Calculated properties

Cu5Sb [C2/m], bismuth at the antimony position (Bi_Sb), 1 in 6 by PBEsol → substitution energy 0.76 eV
Ca2Ni3O8 [C2/m], (110) surface, 5.0 Å film by PBEsol → surface energy 1.10 J/m²
Cd2Hg2STe3 [Cm], (010) surface, 9.0 Å film by HISS → theoretical band gap 1.97 eV
Sr3PtGa3Ge2 [P-62m], (10-10) surface, 6.2 Å film by PBEsol → density of states within about 0.2 eV of the Fermi level 0.993 states/eV per atom
TiNi3Si8 [R-3m] by r²SCAN → lattice constant a 3.725 Å, lattice constant c 41.37 Å
RhPt3 [R-3m], (11-20) surface, 8.2 Å film by HSE06 → work function 5.33 eV
L12 TaCo3, calcium at the tantalum position (Ca_Ta), 1 in 8 by r²SCAN+rVV10 → substitution energy 3.87 eV
SrScHfPt2 [I-4m2], (100) surface, 9.1 Å film by optB86b-vdW → density of states within about 0.2 eV of the Fermi level 1.129 states/eV per atom
Pt3Ni4 [R-3m] by PBEsol → bulk modulus 248 GPa
Ba2LaRuO6 [P-1], neutral antisite lanthanum on the barium sublattice (La_Ba), 30-atom cell by vdW-DF (remark: not the ground state) → net spin moment of the cell 8 μB, largest spin moment on one atom 1.745 μB
Cd6SeTe5 [P3m1], neutral Cd vacancy (site 4 of 6), 36-atom cell by r²SCAN → mean outward shift of the defect site's first shell of neighbours -0.223 Å, largest shift of a host atom 0.277 Å
MgZn2S3 [Cmc2_1], (100) surface, 5.8 Å film by HSE06 → theoretical band gap 4.22 eV
Sr2PtZn [P21/m], (010) surface, 6.6 Å film by r²SCAN → density of states within about 0.2 eV of the Fermi level 0.447 states/eV per atom
MgLaRhGe2 [I-4m2], (100) surface, 8.3 Å film by PBEsol → surface energy 1.33 J/m²
Ca3FeN3 [Cmcm] by HSE06 → largest spin moment on one atom 2.506 μB
YSc4AlN6 [P3m1] by PET-MAD-S 1.6 (machine-learned potential) → elastic constant C44 149.4 GPa, Poisson's ratio (Hill average) 0.196
rhombohedral molybdenum disulphide, rhodium at the molybdenum position (Rh_Mo), 1 in 16 by r²SCAN+D3(BJ) → net spin moment of the cell 3 μB, largest spin moment on one atom 0.605 μB
ZrFe3Ge2 [P63/mmc] by r²SCAN → lattice constant a 4.003 Å, lattice constant c 12.61 Å
Pt6Ni5Si [Cmmm], (010) surface, 5.8 Å film by r²SCAN+rVV10 → net magnetic moment 0.50 μB per atom
CaSc2Zn9 [C2/m], (100) surface, 4.3 Å film by HISS (remark: doubtful: it includes the strain energy of another functional's geometry) → surface energy 1.24 J/m²
MnNiP [P4/nmm] by r²SCAN+rVV10 → formation energy -0.60 eV per atom
Ag2CuZn3 [Cmmm], (010) surface, 19.0 Å film by WC (remark: doubtful: it includes the strain energy of another functional's geometry) → surface energy 1.56 J/m²
SnGePbSi5 [Cm] by PET-OMAD-S (machine-learned potential) → formation energy 0.19 eV per atom
Ta3NbMn2 [P4/mmm], (101) surface, 11.7 Å film by LDA → work function 3.72 eV